{"formula": "ZrS (zirconium monosulfide)", "sg": "P4/nmm", "case": "[100] axis strained uniaxially by -2%", "xc": "HSE", "calculated bandgap [eV]": 0.00, "observed": "unstrained ZrS (NaCl type, Fm-3m): band gap = 0 eV (a metal, no gap)"}
{"formula": "Ta4VMn5", "sg": "P4/mmm", "case": "+1% biaxial strain in the (001) plane", "xc": "LDA", "electronic DOS in a window of about ±0.2 eV centered on the Fermi energy [states/eV per atom]": 0.341}
{"formula": "C13H9NSe", "sg": "P2_12_12_1", "xc": "r2SCAN+D4", "calculated minimum direct band gap [eV]": 2.601}
{"formula": "Ge4Si7C", "sg": "Pm", "xc": "PET-OMAD-S (machine-learned potential)", "E_f [eV per atom]": 0.15}
{"formula": "Cd5HgS3TeSe2", "sg": "Cm", "xc": "optPBE-vdW", "calculated bandgap [eV]": 0.18}
{"formula": "SeOI2", "sg": "P2_1/m", "case": "same cell size and shape as SOI2", "xc": "LDA", "harmonic average of the effective mass of holes over crystal directions [m_0]": 1.440}
{"formula": "ScZrTaO6", "sg": "P-31c", "xc": "SevenNet-0 (machine-learned potential)", "C44 [GPa]": 74.79, "Hill-averaged Poisson ratio": 0.298, "vL (polycrystal) [km/s]": 6.358, "aggregate shear-wave velocity VS [km/s]": 3.409, "Debye temperature derived from elastic moduli [K]": 488.7}
{"formula": "LaMn2", "sg": "Fd-3m", "xc": "r2SCAN+SOC", "remark": "not the ground state", "electronic DOS in a window of about ±0.2 eV centered on the Fermi energy [states/eV per atom]": 1.108, "maximum site-projected spin moment [μ_B]": 3.658, "maximum absolute site-resolved orbital moment m_orb [μ_B]": 0.020}
{"formula": "Sc2InB2N5", "sg": "R3m", "case": "pressure: 1.5 GPa", "xc": "optB88-vdW", "electronic DOS in a window of about ±0.2 eV centered on the Fermi energy [states/eV per atom]": 0.408}
{"formula": "ZnInAsSe", "sg": "R3m", "case": "+3% (0001) biaxial strain", "xc": "HSE", "onset of the high-absorption region (α ≥ 10/μm) [eV]": 2.460, "reflectivity R(λ = 589 nm) [%]": 25.96, "real part of the complex refractive index at 589 nm": 3.047, "imaginary part of the refractive index at 589 nm": 0.290, "real part of the complex refractive index at 193 nm": 1.743, "imaginary part of the refractive index at 193 nm": 2.180}
{"formula": "ZrHfO4", "sg": "R-3m", "xc": "PBE0@PBE", "calculated bandgap [eV]": 6.18}
{"formula": "UPt4Au", "sg": "F-43m", "xc": "PBEsol+SOC", "net magnetic moment μ [μB/atom]": 0.15}
{"formula": "MgCrMn2B4", "sg": "Pmmm", "xc": "LDA", "electronic DOS in a window of about ±0.2 eV centered on the Fermi energy [states/eV per atom]": 0.459}
{"formula": "GeF4", "sg": "C2/c", "xc": "HSE06+D3", "electron effective mass m* [m_0]": 0.73}
{"formula": "Pb3O4", "sg": "Pbam", "case": "+1% uniaxial strain along [100]", "xc": "HSEsol+SOC", "electron effective mass m* [m_0]": 0.45}
{"formula": "Cs4AuI2Cl", "sg": "P-1", "case": "same cell size and shape as Rb4AuI2Cl", "xc": "PBEsol+D3", "calculated bandgap [eV]": 3.39}
{"formula": "Ti7Ru", "sg": "I4/mmm", "xc": "r2SCAN+SOC", "atomic volume [Å3/atom]": 16.4}
{"formula": "La2OsIrSi4", "sg": "Amm2", "xc": "SevenNet-0 (machine-learned potential)", "Voigt–Reuss–Hill shear modulus [GPa]": 37.78, "modulus of elasticity (Hill average) [GPa]": 102.1, "Hill-averaged Poisson ratio": 0.351, "vL (polycrystal) [km/s]": 4.434, "aggregate shear-wave velocity VS [km/s]": 2.124, "Debye temperature derived from elastic moduli [K]": 265.8}
{"formula": "TaMnPd6", "sg": "P4/mmm", "xc": "GGA-PBEsol", "atomic volume [Å3/atom]": 14.7}
{"formula": "VPt5Ag2", "sg": "I4/mmm", "xc": "PET-OMat-S (machine-learned potential)", "C44 [GPa]": 67.59, "Hill-averaged Poisson ratio": 0.349, "vL (polycrystal) [km/s]": 3.993, "aggregate shear-wave velocity VS [km/s]": 1.923, "Debye temperature derived from elastic moduli [K]": 256.7}
{"formula": "KTlCa2Br6", "sg": "R3", "xc": "HSE", "E_f [eV per atom]": -1.95}
{"formula": "VAsO5 (vanadium(V) oxide arsenate)", "sg": "P4/nmm", "xc": "TASK", "median energy of optical transitions [eV]": 7.033}
{"formula": "Ag2InH5", "sg": "Cmcm", "xc": "SOGGA", "electronic DOS in a window of about ±0.4 eV centered on the Fermi energy [states/eV per atom]": 0.121}
{"formula": "SrCuMn2F8", "sg": "Cmmm", "case": "on the lattice of SrCuFe2F8", "xc": "PBEsol+DMFT", "maximum long-time d-shell magnetic moment in the paramagnetic phase [μ_B]": 4.903, "largest instantaneous d-shell magnetic moment [μ_B]": 4.912}